La migration by the vacancy mechanism in Al3Sc (Pm-3m) (on Al's site, paired with a vacancy of Al) was studied in RPBE on r²SCAN geometries (remark: the same calculation in r2SCAN missed its lab check), where its activation energy of diffusion at a fixed vacancy concentration equals 0.68 eV.
Within r²SCAN+rVV10, the clean Y$_2$O$_3$(111) surface of the bixbyite phase (1.94 nm^2 surface supercell) is found to have a highest occupied level of the slab's upper half (relative to vacuum) of -5.70 eV and a lowest unoccupied level of the slab's upper half (relative to vacuum) of -2.19 eV.
Within RPBE ΔSCF on r²SCAN+rVV10 geometries, a surface Ta atom (bonded to H and 5 N; 0.5 Å below the adsorbate-free surface's top heavy atom) beside reacted HF (split into F (on Ta) and H (on Ta)) on distorted, bare (100) slab of cubic TaN (at a coverage of 0.65/nm²) (remark: its lab check passed, but had no case like this; the thin slab distorts; the surface is metastable, as it has a lower form; the slab is probably too thin, so it may be 0.4 eV off; its calibration, in a metal, may not carry over; other products may be lower) is found to have a core-level Ta 4f7/2 binding energy (from the Fermi level, calibrated to one measured line) of 23.60 eV.
initially clean, siloxane-terminated α-quartz SiO$_2$(0001) with 2.8 O/nm² replaced by Cl (2 Cl per O) (1.44 nm^2 surface supercell) was studied in rev-vdW-DF2//r²SCAN+rVV10 (remark: a rebuilt layer, which a real surface needn't reach), where its shift of the vacuum level from the unmodified surface (against the potential deep in the slab) equals 0.03 eV.
Within r²SCAN+rVV10, an I atom (bonded to Hf; accepting an H bond from O; one of 3 alike) of intact adsorbed HfI4 on amorphous HfO2 with 6.7 OH per nm² (coverage 0.84 per nm²) (remark: one small patch, and a learned potential made the glass) is found to have a bond length I-Hf of 2.83 Å, a hydrogen-bond length from H to its acceptor (accepted from O) of 2.83 Å and a height above the adsorbate-free surface's top heavy atom of 0.6 Å.
Within transition-state theory on rev-vdW-DF2 on r²SCAN+rVV10 geometries, one H2 molecule in amorphous-phase InGaZnO$_4$ (remark: not checked against measurements; a learned potential made the glass; for the intact gas, which may also react with the glass; uncertain by an order of magnitude or more; a real film may be far more permeable; in some cells a lower path may be missing, or the gas reacts beyond the saddle) is found to have a log10 of the permeability in mol/(m s Pa) (dilute gas, 25 °C, median over 5 cells) of -45.4, a log10 of the permeability in mol/(m s Pa) (dilute gas, 200 °C, median over 5 cells) of -33.7 and a log10 of the permeability in mol/(m s Pa) (dilute gas, 400 °C, median over 5 cells) of -27.7.
One impact of a neutral 15 eV Ar atom on uncovered Mo(110) substrate (perpendicular incidence, nominal impact point 0.1 Å from the topmost Mo, incidence axis 0.10 Å from Mo in the top layer and 1.47 Å from Mo 2.1 Å below that layer, T$_s$ = 0 K, depth zero at the host's topmost atom and increasing into the bulk) was studied in r²SCAN molecular dynamics (remark: one trajectory, not a mean), where its distance from the projectile to its nearest atom (at 1.3 fs) equals 4.19 Å, its distance from the projectile to its nearest atom (at 8.9 fs) equals 3.54 Å, its distance from the projectile to its nearest atom (at 16.6 fs) equals 2.89 Å, its distance from the projectile to its nearest atom (at 24.3 fs) equals 2.24 Å, its distance from the projectile to its nearest atom (at 35 fs) equals 1.65 Å and its distance from the projectile to its nearest atom (at 55.1 fs) equals 2.98 Å.
the Langmuir–Hinshelwood step SiI* + H* → HI* + Si* on Si-terminated tetragonal MoSi$_2$(112) was studied in rev-vdW-DF2 (remark: not checked against measurements; the surface itself rearranges), where its reaction energy (each species adsorbed separately) equals 1.23 eV.
Within PBEsol ΔSCF on r²SCAN+rVV10 geometries, a Si atom (in Cl2Si; bonded to 2 Cl, and to 3 Ru of the surface) of reacted SiHCl3 (split into Cl2Si (on Ru), H (on Ru) and Cl (on Ru)) on adsorbate-free Ru (0001) facet (at a coverage of 0.99/nm²) (remark: not checked against measurements; other products may be lower) is found to have a core-level Si 2p3/2 binding-energy shift (relative to Si bonded to H and 3 Cl in gaseous SiHCl3, after adding the adsorbate-free surface's work function) of -3.99 eV.
A Cl atom (bonded to Ti of the surface) of the adsorbed product of the step SiMe3Cl → SiMe3* + Cl* on clean TiN(100) (at a coverage of 0.86/nm²) was studied in PBEsol ΔSCF on r²SCAN+rVV10 geometries (remark: not checked against measurements; the product may have lower forms), where its core-level Cl 2p3/2 binding-energy shift (relative to Cl bonded to Si in gaseous SiMe3Cl, after adding the adsorbate-free surface's work function) equals -4.24 eV.
Within ωB97M-V//ωB97X-D3(BJ), the gas-phase dissociation StBu⁺ (rearranged) → (CH3)2CS⁺ + CH3 (parent molecule: tert-butanethiyl radical) (remark: not checked against measurements) is found to have a dissociation energy at 0 K of 3.52 eV.
the Σ65 (810)[001] symmetric tilt grain boundary in diamond-cubic Si was studied in r2SCAN meta-GGA (remark: from thin grains and few k-points, so it can be tenths of an eV off), where its calculated band gap equals 0.82 eV.
Within ωB97M-V//PBE0-D3(BJ), the gas-phase reaction Sn(OMe)2 → SnH(OMe) + HCHO (remark: not checked against measurements) is found to have a reaction enthalpy at 298 K of 171.8 kJ/mol, a Gibbs energy of reaction at 298 K and 1 bar of 128 kJ/mol, a Gibbs energy of reaction at 500 K and 1 bar of 97 kJ/mol and a Gibbs energy of reaction at 700 K and 1 bar of 65 kJ/mol.
Within r²SCAN + T-matrix, In at the Si position in β-silicon nitride (q = -1) (remark: not checked against measurements; the defect's scattering is probably a little low; a weak resonance can come from the cell's size; this method makes the pure crystal's conductivity far too high) is found to have a resonant phonon-scattering frequency of 3.6 THz.
Sb at the Ga position in CuAu-I AlAs$_2$Ga (ordered phase of the alloy, optimal growth conditions for incorporation, chemical potentials of 0 eV (Sb) and -0.9 eV (Ga) relative to their elemental references) was studied in r²SCAN with HSE06 band edges (remark: not checked against measurements), where its formation energy with Fermi level in mid gap equals 1.56 eV.
Within LC-ωPBE-D3(BJ)/SMD//B3LYP-D4 with no outer waters, the reaction [Ru(H$_2$O)$_6$]³⁺ + C$_2$H$_3$O$_2$⁻ ⇌ [Ru(C$_2$H$_3$O$_2$)(H$_2$O)$_5$]²⁺ + H$_2$O in aqueous solution (ligand, in any protonation state: acetate) (remark: the same calculation in ωB97M-V/SMD missed its lab check; the method's mean absolute error on like measurements is 8.8 log units) is found to have a log10 of the binding constant at 25 °C of 16.3.